First-principles data

According to CCSD(T)//ωB97X-D3(BJ), I⁺ fragment ion production via e⁻ + IrO2I → IrO2 + I⁺ + 2e⁻ in the gas phase (remark: not checked against measurements; some of this molecule's thresholds have a large triples correction; includes a large, rough spin-orbit shift) has a thermochemical threshold at 0 K of 12.81 eV.
At the r2SCAN+rVV10 level, the etch step (*CH2)(*O)2SiF + HCl(g) → (*CH2)(*O)SiClF + *OH (HCl breaking the Si-O back bond; CH2 in place of one of the site's O neighbours) on α-cristobalite SiO2(101) with 4.9 single silanols per nm² (1.63 nm² cell) (remark: not checked against measurements) shows an adsorption energy E_ads before reaction (negative = exothermic) of -0.36 eV, a reaction energy from separated reactants to product of 0.77 eV and a reaction energy at the most favourable site found (product relative to separated reactants) of 0.11 eV.
At the LAK on r2SCAN geometries level, an O atom (bonded to 3 In and 1 Zn; 3.64 Å from the defect) at interstitial H (charge -1; as a hydroxyl; nearest metals Zn at 2.3 Å, In at 2.6 Å, In at 2.7 Å, In at 2.8 Å and Ga at 2.9 Å) in low-density amorphous InGaZnO4 (4.75 g/cm³) (remark: such values missed their lab check; a learned potential made the glass; metals trap two of the electrons, and in HSE06 such forms are almost never as stable as charge +1; includes a lasting rearrangement of the glass; the sign means little, as η is near 1) shows a ¹⁷O QCC (C_Q) of 1.73 MHz.
According to DD-r2SCAN, H at an interstitial site adjacent to C on the O site (H_i–C_O) in monoclinic HfO2 (3-coordinate O site, mean O–Hf bond length 2.08 Å, spin-only moments 0 μB (charge +3) and 1 μB (charge +2), charge +3 in a higher-lying local minimum) (remark: it has rearranged away from the named sites; one charge is never the lowest (negative U); the carrier changes its orbital on the way; one vibration describes it poorly; the host also self-traps holes; such barriers missed their lab check, and real ones can be far lower) has a classical hole-capture energy barrier from the crossing of the configuration-coordinate curves, initial charge +2 of 0.17 eV.
At the r2SCAN ΔSCF on r2SCAN+rVV10 geometries level, a surface Ir atom (bonded to 9 Ir, and to C of the adsorbate; 0.2 Å above the adsorbate-free surface's top heavy atom) beside intact adsorbed CoCp(CO)2 on uncovered (111) face of iridium (adsorption density 0.98 nm⁻²) (remark: its lab check passed, but had no case like this; partly dissociated, with a bond stretched by over 18%; at best metastable, as a reacted form is lower) shows an Ir 4f7/2 binding energy (referenced to the Fermi level, calibrated to one measured line) of 60.87 eV, an Ir 4f7/2 chemical shift referenced to the substrate's own Ir 4f7/2 line of 0.06 eV, an Ir 4f7/2 XPS shift due to initial-state effects, measured from the substrate's own peak of -0.15 eV and a final-state term of ΔEB(Ir 4f7/2) relative to the substrate peak of 0.21 eV.
According to ωB97M-V//PBE0-D3(BJ), the gas-phase reaction Fe(C6H6)(dmbd) → Fe(dmbd) + C6H6 (dmbd: 2,3-dimethylbutadiene) (remark: not checked against measurements; unsure, as CCSD(T) disagrees) has a reaction enthalpy for bond cleavage at 298 K of 183.1 kJ mol⁻¹, a Gibbs free energy of reaction at 298 K and 1 bar of 120 kJ mol⁻¹, a Gibbs free energy of reaction at 500 K and 1 bar of 76 kJ mol⁻¹ and a Gibbs free energy of reaction at 700 K and 1 bar of 34 kJ mol⁻¹.
At the PBEsol level, wz-Al0.75Sc0.25N with a cation-site B concentration of 8.33% ((0001) epitaxial film, -3% biaxial strain, alloy modeled by one Al32Sc12B4N48 SQS) (remark: not checked against measurements) shows an a-axis lattice constant of 3.114 Å and a lattice constant c of 5.096 Å.
At the PBEsol + Landauer transport level, Si at the Σ3 (111)[1-10] symmetric tilt grain boundary (coherent twin) in fcc Rh (substituting for Rh, 3.2 solute atoms per nm²) (remark: the same calculation in r2SCAN missed its lab check on pure metals' clean boundaries; may not be converged) shows a solute contribution to the specific grain boundary resistance of 0.232 fΩ m², a specific resistance of 0.309 fΩ m², an average probability of electron reflection of 40.5 % and an area-normalized Landauer conductance of 1.309 ×10¹⁵ S/m².
At the PBEsol on rescaled r2SCAN geometries level, diffusion of interstitial O in W in Im-3m (remark: the same calculation in r2SCAN missed its lab check on diffusivities) shows a migration energy for three-dimensional diffusion excluding zero-point energy of 0.15 eV and an energy barrier to diffusion in 3D with zero-point vibrational energy from r2SCAN of 0.12 eV.
According to HSE06, the O vacancy adjacent to F on the O site (V_O–F_O) in ZrHfO4 in Pc (polar orthorhombic phase, Hf and Zr in alternate (001) planes, charge 0, spin 1/2, on the O site with 2 Hf and 1 Zr at a mean 2.11 Å and the O site with 2 Hf and 2 Zr at a mean 2.19 Å, about C1 symmetry, nucleus: O with 2 Hf at 2.03 to 2.17 Å and 1 Zr at 2.09 Å, 3.58 Å from the atom with the most spin) has a ¹⁷O HFC principal value Aii (lowest in magnitude) of -13.2 MHz, a ¹⁷O A-tensor eigenvalue of intermediate magnitude of -13.3 MHz, a principal component of A(¹⁷O) with the largest absolute value of -24.1 MHz and a core-polarisation term of the isotropic ¹⁷O HFCC of 2.48 MHz.
At the PBEsol level, the band of the twist of CH2 bonded to C and three Ru (mixed with the wag of CH2 bonded to C and three Ru; one mode per cell) at the reacting site before the step Et* + H* → C2H6 (earlier: C2H6 dissociates at a bond to H) on uncovered (0001) face of ruthenium (in-plane cell area of 1.0 nm²) (remark: not checked against measurements) shows an infrared intensity I⊥ (per cell, field perpendicular to the surface plane) of 1.1 km/mol.
At the rev-vdW-DF2 level, adsorbed AlCl3 on Al/Ir-terminated IrAl(110) shows a change in zero-point energy upon adsorption of 0.02 eV, a Bader charge on the adsorbate (net) of -0.06 e, a ΔΦ_ads at an area of 1.02 nm² per adsorbate of 0.59 eV and a wavenumber of the stiffest harmonic adsorbate mode of 522 cm⁻¹.